crystal & space group & case & theory & elastic stiffness constant C$_{33}$ [GPa] & elastic stiffness constant C$_{44}$ [GPa] & VRH Poisson's ratio & longitudinal sound velocity v$_{l}$ (polycrystalline) [km s⁻¹] & polycrystalline shear wave velocity [km s⁻¹] & elastic Debye temperature θ$_{D}$ [K] \\
\hline
ordered Mo$_{0.5}$W$_{0.5}$C & P$\bar{6}$m2 & - & HSEsol & 1033 & 333.5 & 0.212 & 8.117 & 4.909 & 748.2 \\
B4 Mg1 Sn1 & P6/mmm & - & PBEsol & 99.24 & 33.22 & 0.263 & 6.639 & 3.768 & 565.0 \\
ordered Ga$_{0.5}$Al$_{0.5}$As$_{0.75}$Sb$_{0.25}$ & R3m & with the lattice vectors of Ga$_{2}$Al$_{2}$P$_{3}$Sb & PBEsol & 164.2 & 30.87 & 0.324 & 5.316 & 2.710 & 321.2 \\
Fe1 Nb8 & I4/mmm & - & r2SCAN & 283.3 & 33.46 & 0.382 & 5.366 & 2.349 & 306.6 \\
Ga1 N5 Sc2 Y2 & R$\bar{3}$m & - & PBEsol & 379.3 & 99.82 & 0.279 & 7.587 & 4.203 & 608.3 \\
F6 Li2 Nb1 & P$\bar{3}$1m & - & WC & 105.4 & 46.13 & 0.253 & 5.275 & 3.032 & 451.8 \\
Al4 Fe1 Sc2 Sn2 & I4/mmm & - & HSEsol & 190.7 & 28.84 & 0.282 & 5.718 & 3.148 & 396.4 \\
Mo3 Nb1 Ti2 & R$\bar{3}$m & - & PBEsol & 290.2 & 57.04 & 0.348 & 5.976 & 2.888 & 376.8 \\